DFT results

According to HSE06, orthorhombic CrPuO₃ [No. 62] has a calculated band gap of 2.6 eV.
According to r2SCAN, InNbO4 [Pnc2] has a magnitude of e²qQ/h at the Nb site of 82.2 MHz and a highest NQR transition frequency for Nb of 12.8 MHz.
According to r2SCAN, rhombohedral SrAg₂Au [No. 160] has an Ag–Ag nearest-neighbor distance of 2.78 Å, a closest Ag–Au contact distance of 2.79 Å and a closest Sr–Ag contact distance of 3.15 Å.
At the r2SCAN level, Na2BaOS [Cmcm] shows an energy separation between the two highest valence bands of 0.00 eV.